First-principles data

## reaction MoF* → Mo* + F* on Mo/Si-terminated tetragonal MoSi2(110)
RPBE//rev-vdW-DF2 results
remark: this method puts whole depositions too far uphill
reaction energy (each species adsorbed separately): 0.95 eV

## N(CH3)2* + HCOOH* → HN(CH3)2* + HCOO* on Mo(110)
RPBE//rev-vdW-DF2 results
remark: not checked against measurements
reaction energy (each species adsorbed separately): -0.59 eV

## reaction SiH3OC(CH3)(CHC(CH3)(O))* → acac* + SiH3* on Sc/Si-terminated ScSi(010) (axes c < a < b), acac: acetylacetonate
optB88-vdW//rev-vdW-DF2 results
remark: not checked against measurements; the program warned about an electronic state; a lower, chelated state may have been missed
reaction energy (each species adsorbed separately): -0.53 eV

## the reaction Pt(MeCp)(CH3)3* → Pt(CH3)3* + (MeCp)* on Pt(111)
r2SCAN+rVV10//rev-vdW-DF2 results
remark: this method puts whole depositions too far uphill
reaction energy (each species adsorbed separately): -2.55 eV

## methyl-functionalized amorphous SiO2 (model of SiOCH) with 2.8 Si-CH3/nm² and 1.4 OH/nm², reaction O-H* + Si2H6 → O-SiH2(SiH3)* + H2, slab cell with a surface area of 1.45 nm²
ωB97M-V//r2SCAN+rVV10 results
remark: not checked against measurements; one patch of a glass that a learned potential made; the slab may have a lower form
reaction energy (from the separated reactants to the adsorbed products): -1.11 eV
reaction energy (from the separated reactants to the separated products): -1.05 eV
desorption energy of the gaseous product: 0.06 eV

## amorphous TiO2 surface with an OH density of 4.1 nm⁻², reaction [C2H5O]* + Hf(NMe2)4 → NMe2* + [C2H5O]Hf(NMe2)3 (Hf(NMe2)4 = tetrakis(dimethylamido)hafnium) at a full inhibitor layer of ethanol (bound by EtOH + OH* → C2H5O* + H2O; 4.1 per nm²), less one molecule per cell,, slab cell with a surface area of 1.46 nm²
rev-vdW-DF2//r2SCAN+rVV10 results
remark: not checked against measurements; one patch of a glass that a learned potential made
reaction energy (from the separated reactants to the separated products): 0.00 eV

## Ge-terminated Si(001)-(2×1), clean apart from the reaction site, with Ge as the top atomic layer, reaction GeH2* → GeH* + H* (decomposition of an adsorbed fragment; the group's H moves to a surface Ge atom that is bonded to its site) bridging neighbouring atoms of two dimers in one row (Ge and Ge), lateral cell area of 2.36 nm²
rev-vdW-DF2//r2SCAN+rVV10 results
remark: not checked against measurements; the reference surface relaxed to a lower form
reaction energy: -0.02 eV
reaction energy (to the product, at the best site found): -0.58 eV

## the reaction AlCl3* + RhCl3* → AlCl4* + RhCl2* on Al/Rh-terminated RhAl(110)
r2SCAN+rVV10//rev-vdW-DF2 results
remark: this method puts whole depositions too far uphill
reaction energy (each species adsorbed separately): -0.47 eV